r²SCAN+SOC run on cubic Hf6Zr2N (Fm-3m), W_Hf defect, substitution level 1/24 (remark: doubtful: it includes the strain energy of another functional's geometry) finished: energy of substitution = 1.4 eV
r2SCAN run on tetragonal BeIn2GeN4 (I-42m) finished: orientationally averaged effective hole mass (harmonic average) = 0.319 m₀
r2SCAN run on tetragonal SrCa2Zn2 (P4/mbm) finished: cell parameter a = 8.189 Å, unit-cell edge length c = 4.541 Å
PBEsol+DMFT run on orthorhombic Fe10Ga5Sn (Immm) finished: long-time d-shell moment in the paramagnet (maximum over sites) = 1.845 μB, largest instantaneous d-shell moment m_inst = 2.349 μB
mBEEF run on monoclinic SrO2 (010) surface (C2/c), 5.7-Å-thick slab (remark: doubtful: it includes the strain energy of another functional's geometry) finished: surface energy σ = 1.2 J m⁻²
PBEsol run on C15 YbAl2, V_Al^0 defect, 24-atom host supercell (remark: doubtful: the average over energy may be far from the value at the Fermi level itself, and can even change the other way) finished: density of states within about 0.4 eV of the Fermi energy = 3.145 states/eV per atom
PET-OMat-S (machine-learned potential) run on orthorhombic Ni8AgCu4Sn3 (Pmmm), Ga_Ni defect (next to 2 Ag, 4 Cu, 4 Ni and 2 Sn), substitution level 1/16 finished: energy of substitution = 0.1 eV
PET-OMAD-S (machine-learned potential) run on Cu2CdGeS3Se (Cm) finished: V/N = 20 Å³ per atom
rVV10 run on monoclinic NbMoS3Se (Pm), free-standing 2D crystal, N = 4 layers finished: cleavage energy = 0.5 J m⁻²
LDA run on orthorhombic VCr (110) surface (Imma), 7.0-Å-thick slab (remark: doubtful: it includes the strain energy of another functional's geometry) finished: surface energy σ = 3.8 J m⁻²
HSE06 run on orthorhombic Cd2OSe (Pnma), Te_Se defect, 12.5% Te substitution finished: computed gap between the highest occupied and lowest unoccupied levels = 0.199 eV
r2SCAN run on orthorhombic HfPdSb (010) surface (Pnma), 10.9-Å-thick slab finished: electron work function = 4.2 eV